Compound; Space group; Theory; Result
Nb2VFe5B2; P4/mbm; DFT (r2SCAN); "mean net atomic charge of Nb from Bader analysis 1.23 e; mean net atomic charge of V from Bader analysis 0.90 e; mean net atomic charge of Fe from Bader analysis -0.36 e; mean net atomic charge of B from Bader analysis -0.79 e"
SrPd₂Bi₃; C2/m, monoclinic; r2SCAN+rVV10; "mean net atomic charge of Sr from Bader analysis 1.37 e; mean net atomic charge of Pd from Bader analysis -0.72 e; mean net atomic charge of Bi from Bader analysis 0.02 e"
Rb₈Co₃O₈; C2/m, monoclinic; r2SCAN+U; "mean net atomic charge of Rb from Bader analysis 0.83 e; mean net atomic charge of Co from Bader analysis 1.12 e; mean net atomic charge of O from Bader analysis -1.25 e"
Ta₄CuP; P4/mcc, tetragonal; DFT (r2SCAN); "mean net atomic charge of Ta from Bader analysis 0.69 e; mean net atomic charge of Cu from Bader analysis -1.19 e; mean net atomic charge of P from Bader analysis -1.55 e"